First-principles data

With transition-state theory on r2SCAN+rVV10 (no better than guessing on published processes), we obtain for the initial uptake of bis(ethylcyclopentadienyl)ruthenium after the inhibitor butylamine (100 Pa; a full layer wherever it stays) on uncovered Ru(0001) compared with a SiOCH surrogate, methylated amorphous SiO<sub>2</sub> carrying 2.8 Si-bound CH<sub>3</sub> and 1.4 OH per nm² (precursor gas at 10 Pa) (remark: this method missed its lab check on sticking probabilities; first steps on ideal surfaces, not a film's selectivity; one patch of a glass that a learned potential made; the slab may have a lower form; this approach missed its lab check on selectivity; uptake on Ru(0001) is rough; uptake on SiOCH may be too high) a log10 of the uptake rate on Ru(0001) over that on SiOCH (250 °C) of 14.0 and a log10 of the uptake rate on Ru(0001) over that on SiOCH (350 °C) of 10.9.
Calculations on LaPt<sub>2</sub>B (P6<sub>2</sub>22, hexagonal) (r2SCAN-relaxed structure) with LAK + Boltzmann transport with a constant mean free path (remark: the same calculation in r2SCAN missed its lab check) yield an apparent carrier density from the size of the mean Hall coefficient at 295 K of 1.06 ×10²² cm⁻³ and a Hall mobility at 295 K per nm of mean free path of 1.99 cm²/(V s).
Calculations on the aqueous oxidation of the Ge-H bond of GeH(GeH3)2-H (a cluster model of germanium) by H2O2 with NH3 (1 mol dm⁻³ preassociated etchant, 3 further water molecules treated explicitly, oxidation in one elementary step) with ωB97M-V/C-PCM//B3LYP-D4 (remark: this method missed its lab check; the change with temperature is unreliable; B3LYP-D4 and ωB97M-V disagree, so the saddle may be misplaced; probably too high, as this functional overestimates saddles with a long O-O bond; ωB97M-V's barriers for Ge and SiGe are far above those from measured etch rates) yield a log10 of the Eyring rate per bond in s⁻¹ (80 °C, 1 mol/L of preassociated etchant) of -14.8.
Calculations on the etch reaction PdCl2(s) + 2 CO(g) → PdCl2(CO)2(g) of bulk crystalline PdCl<sub>2</sub> (Pnnm) with HSE06-D3(BJ)//r2SCAN+rVV10 (remark: only r2SCAN+rVV10 has a lab check's verdict) yield an overall reaction energy per atom removed of 0.03 eV.
Calculations on the reaction BH2Cl* → BH2* + Cl* on Mo(111) with RPBE//rev-vdW-DF2 yield an activation barrier from the adsorbed reactant of 0.05 eV and an energy of the transition state relative to the gas-phase reactant of -1.81 eV.
With r2SCAN, we obtain for F on O's site in amorphous Ga-Zn oxide (Ga:Zn = 1:5) (at an O site originally bonded to Zn at 1.90 Å, Zn at 1.95 Å, Zn at 1.99 Å, Zn at 2.06 Å) (remark: a learned potential made the glass; not checked against measurements; one site in one model; includes a lasting rearrangement of the glass) a transition level below conduction band (+1/-1) of -0.56 eV.
With rev-vdW-DF2//r2SCAN+rVV10, we obtain for the reaction MoCl5 → MoCl4* + Cl* at a full inhibitor layer of isopropanol (bound by iPrOH → C3H7O* + ½ H2; 4.0 per nm²), less one molecule per cell, on clean tungsten (110) surface (simulation cell cross-section 1.48 nm²) (remark: not checked against measurements; its electronic state is in doubt; other bonds change too; the inhibitors move aside, over an unknown barrier) a reaction energy (from the separated reactants to the adsorbed products) of -5.35 eV.
With RPBE//r2SCAN+rVV10, we obtain for the reaction Mg* + 2 Cl* + H(Me2amd)(g) → Mg vacancy + MgCl(Me2amd)(g) + HCl(g) (Me2amd = N,N'-dimethylacetamidinate) at a top Mg atom (originally bonded to 5 Cl) on MgCl2(10-14) (1.56 nm² cell) (remark: r2SCAN+rVV10 missed its lab check on which materials etch) an overall reaction energy per atom removed of 2.19 eV.
With PBEsol on rescaled r2SCAN geometries, we obtain for F bound to the N vacancy in ZrN (Fm-3m, cubic) (F neighboring 6 Zr, incl. N vacancy formation, μ_F from HF with H<sub>2</sub> as product, μ_N from pure N) (remark: not checked against measurements) a solution energy (without zero-point energy) of 3.17 eV and a solution energy (with zero-point energy from r2SCAN) of 3.10 eV.
Calculations on interstitial hydrogen in low-density amorphous InGaZnO<sub>4</sub> (5.53 g/cm³) with DD-PBE0 (remark: a learned potential made the glass; leaves out levels buried in the valence band) yield a standard deviation over sites of the filled Kohn-Sham level of H (charge -1) of 0.22 eV.
With optB86b-vdW on r2SCAN geometries, we obtain for a Ru interstitial in HfB<sub>2</sub> (P6/mmm, hexagonal) (remark: not checked against measurements; may not be converged with the cell's size; it pushes an atom of B off its site) a solution energy (against bulk Ru) of 9.48 eV.
Calculations on the gas-phase dissociative electron attachment e⁻ + SnH3(SMe) → SnH3 + SMe⁻ with CCSD(T)//ωB97X-D3(BJ) (remark: not checked against measurements) yield a thermochemical threshold energy at 0 K of 1.11 eV.
Calculations on the reaction Ir(MeCp)(chd)(g) + 12 NH3(g) → Ir(s) + 12 HCN(g) + 39/2 H2(g) (chd: 1,3-cyclohexadiene) with RPBE//rev-vdW-DF2 (remark: this method missed its lab check, putting depositions too far uphill) yield an electronic reaction energy of 23.39 eV, a reaction free energy with each gas at 1 bar (200 °C) of 6.92 eV, a reaction free energy with each gas at 1 bar (300 °C) of 4.43 eV and a reaction free energy with each gas at 1 bar (400 °C) of 1.89 eV.
With DD-PBE0, we obtain for H interstitial in amorphous In-Ga-Zn-O (In:Ga:Zn = 1:1:4) (averaged over sites) (remark: a learned potential made the glass; not checked against measurements) a lowest single-hop barrier (charge +1, the proton moves to another O) of 0.64 eV.
With HSE06 on r2SCAN geometries, we obtain for an extra molybdenum atom in H-free silicon oxycarbide glass containing 9% C (charge state q = +1, arithmetic mean over cells) (remark: not checked against measurements; the glass is a bond-switching model; a lower path may be missing) a barrier to migrate 10 Å from its lowest site of 2.26 eV.
With PBE0-D3(BJ)//ωB97X-D3(BJ), we obtain for the gas-phase dissociative electron attachment e⁻ + GeMe2(CF3) → GeMe(CF3)⁻ + CH3 (remark: not checked against measurements) a thermochemical threshold energy at 0 K of 0.70 eV.
With DD-PBE0 on HSE06 geometries, we obtain for the Mg–vacancy complex (Mg<sub>Si</sub>–V<sub>N</sub>) in β-Si<sub>3</sub>N<sub>4</sub> (charge 0, spin 1/2, on the N site with 3 Si at a mean 1.73 Å, about Cs symmetry, nucleus: N with 3 Si at 1.69 to 1.76 Å, 3.76 Å from the atom with the most spin, mean of 2 alike) (remark: this charge is never the stable one) an isotropic ¹⁴N hyperfine coupling a of 5.91 MHz, an axial ¹⁴N hyperfine coupling b (A∥ = a + 2b) of 1.70 MHz, a quadrupole coupling eQVzz/h of ¹⁴N of -2.23 MHz and a net spin on the atom (in its Voronoi cell) of 0.032 electrons.
With RPBE//r2SCAN+rVV10, we obtain for the etch step (*CH2)2(*O)SiF + HF(g) → (*CH2)(*O)SiF2 + *CH3 (HF breaking the Si-C back bond; CH2 in place of two of the site's O neighbours) on hydroxylated α-cristobalite SiO<sub>2</sub>(101) with 4.9 single silanols per nm² (1.63 nm^2 surface supercell) (remark: not checked against measurements) an adsorption energy before reaction (negative if bound) of -0.36 eV and a reaction energy (from the separated reactants to the product) of -0.28 eV.
Calculations on an unsupported (101) nanosheet comprising 8 cationic layers of orthorhombic Pca21-ZrO<sub>2</sub> (polar axis c, positive face has 1 O swapped out for N and negative face gains an equal number of H⁺ per 37 Å² cell) with r2SCAN+rVV10 (remark: not checked against measurements) yield a surface stress along the cell's 5.06 Å edge (positive if tensile) of -2.43 N/m, a surface stress perpendicular to the cell's 5.06 Å edge (positive if tensile) of 2.50 N/m and a magnitude of the shear surface stress along the cell's 5.06 Å edge of 0.12 N/m.
Calculations on amorphous indium zinc oxide (2:1 In:Zn) with one O replaced by F (former O site (originally 3 × In at 2.11/2.14/2.16 Å, 1 × Zn at 2.39 Å), E<sub>F</sub> at CB edge, vs. 1/2 F<sub>2</sub> and 1/2 O<sub>2</sub>) with DD-PBE0 (remark: a learned potential made the glass; not checked against measurements; one site in one model) yield a formation energy (charge +1) of -1.79 eV.
With r2SCAN-D4//PBE0-D3(BJ), we obtain for the gas-phase reaction Rh(acac)3 + H2O → Rh(OH)(acac)2 + Hacac (acac: acetylacetonato) (remark: not checked against measurements; the saddle lies below the separated products; a lower saddle may have been missed; the barrier from the reactants' complex may be much higher) an activation enthalpy at 298 K (one step, from separated reactants) of 103.9 kJ/mol.
Calculations on the reaction [C6H6N]* + HfI4 → I* + [C6H6N]HfI3 at a full inhibitor layer of aniline (bound by aniline + OH* → C6H6N* + H2O; 4.2 per nm²), less one molecule per cell, on amorphous HfO2 with 6.7 OH per nm² (1.19 nm² cell, gas at 10 Pa) with transition-state theory on rev-vdW-DF2//r2SCAN+rVV10 (remark: not checked against measurements; from a constrained structure, not a true saddle; in the adsorbed product the ligand only bridges to the surface; one patch of a glass that a learned potential made; the constraint may raise the top; with estimated vibrations) yield a log10 of the reverse rate constant in s⁻¹ (250 °C) of 10.4.
Calculations on the dissociation of adsorbed CCHCHCCHC to adsorbed CHCCHCHC and C on the Rh(111) surface with atomic oxygen preadsorbed at a coverage of 6.0 nm⁻² (cell cross-section 1.01 nm^2) with RPBE//rev-vdW-DF2 (remark: the layer rearranges into a higher form than its reference, and a lower one may exist) yield an activation barrier from the adsorbed reactant of 1.54 eV, a reverse activation barrier from the separately adsorbed products of 0.94 eV and an energy of the transition state less that on the clean surface, both relative to the gas of 1.42 eV.
Calculations on ZrO<sub>2</sub> (Pca2₁) doped with Ti at 6.25% of the cation sublattice (ε<sub>xx</sub> = ε<sub>yy</sub> = -2% referred to the polar phase's (001) plane, this phase's own lowest-energy orientation, one SQS realization, Zr<sub>30</sub>Ti<sub>2</sub>O<sub>64</sub>) with LDA (remark: not checked against measurements) yield a shortest edge of the pseudocubic cell of 4.895 Å, a middle edge of the pseudocubic cell of 5.097 Å and a longest edge of the pseudocubic cell of 5.217 Å.
With r2SCAN, we obtain for rhombohedral InGaZnO<sub>4</sub> (R3m) with Ge substituting for 25% of the In (3.1×10²¹ dopants per cm³) (Ga/Zn layer-ordered crystal, periodic neutral dopants, pristine r2SCAN cell, no SOC) (remark: the same calculation in HSE06 missed its lab check) a Fermi level above the valence band edge of 3.372 eV, a rise of the absorption edge of 1.628 eV, an optical effective mass of the electrons of 0.667 m_e and a unscreened plasma energy of 2.52 eV.
With r2SCAN-D4/SMD//B3LYP-D4, we obtain for Si–O bond cleavage in Si(OH)<sub>2</sub>F-OSiH<sub>3</sub> (SiO<sub>2</sub> cluster model) by two HF molecules in aqueous solution (extra explicit H2O: 3, etchant: 1 mol/L, preassociated, mechanism: associative, path: alternative to lowest found) (remark: this method missed its lab check) a Gibbs energy barrier at 25 °C (largest rise from the reactants or any minimum reached first) of 43.3 kJ/mol.
Calculations on a substitutional Rh impurity in diamond cubic Si (Fd-3m, cubic) (spin-polarized, total moment 1 μB at charge state 0 and 0 μB at charge state -1) with HISS yield a mass-weighted displacement ΔQ between the charge states (0/-1) of 2.30 amu^½ Å and a largest displacement of an atom between the charge states (0/-1) of 0.14 Å.
Calculations on the F–P complex (F<sub>C</sub>–P<sub>Si</sub>) in 4H-SiC (4H polytype, charge +2, on the C site with 4 Si at 1.89 Å and the Si site with 4 C at 1.89 to 1.90 Å, atom: F with 2 Si at 1.83 to 1.84 Å, part of the defect) with r2SCAN ΔSCF (remark: such values missed their lab check, which had only other elements) yield a core-level F 1s binding-energy shift (relative to F on C's site at charge +1) of 0.34 eV, an initial-state part of the F 1s shift (relative to F on C's site at charge +1) of 0.47 eV and a final-state (screening) part of the F 1s shift (relative to F on C's site at charge +1) of -0.13 eV.
With PBEsol, we obtain for Hf<sub>0.5</sub>Zr<sub>0.5</sub>O<sub>2</sub> (Pca2₁) ((011) film, -2% biaxial strain, Hf<sub>16</sub>Zr<sub>16</sub>O<sub>64</sub> SQS cell, single domain, axis 1 = long axis, axis 3 ∥ P (fluorite reference)) (remark: not checked against measurements) an elastic constant C11 of 434 GPa, an elastic constant C22 of 419 GPa, an elastic constant C33 of 392 GPa, an elastic constant C23 of 144 GPa, an elastic constant C13 of 141 GPa and an elastic constant C12 of 182 GPa.
With transition-state theory on optB88-vdW//r2SCAN+rVV10, we obtain for the reaction [C4H12NSi]* + Ru(tmm)(CO)3 → [C4H12NSi]Ru(tmm)(CO)2* + CO (Ru(tmm)(CO)3 = tricarbonyl(trimethylenemethane)ruthenium) at a full inhibitor layer of bis(dimethylamino)dimethylsilane (bound by SiMe2(NMe2)2 + H* → SiC4H12N* + C2H7N; 3.1 per nm²), less one molecule per cell, on a-Ta<sub>2</sub>O<sub>5</sub> with a surface OH coverage of 4.7 per nm² (in-plane cell area 1.27 nm², pressure of the gas 10 Pa) (remark: not checked against measurements; an unconfirmed saddle; one patch of a glass that a learned potential made; the slab has a lower form; with estimated vibrations) a log10 of the rate constant of the reaction from the adsorbed state in s⁻¹ (250 °C) of -5.2.
With HISS, we obtain for H interstitial in amorphous Ga-Zn-O (Ga:Zn = 5:1) (Fermi level at the conduction band edge, relative to ½H<sub>2</sub>) (remark: a learned potential made the glass; not checked against measurements; some of its traps are shallow in r2SCAN, and may ionise in a larger cell) a standard deviation over sites of the formation energy (charge -1) of 0.31 eV.
Calculations on HfCp(NMe2)3 adsorbed on bare TiN(111), ending in Ti (coverage 0.68 per nm², intact) with rev-vdW-DF2 (remark: the same calculation in r2SCAN+rVV10 missed its lab check; partly dissociated, with a bond stretched by over 18%; at best metastable, as a reacted form is lower in r2SCAN+rVV10) yield an adsorption energy (negative if bound) of -3.33 eV.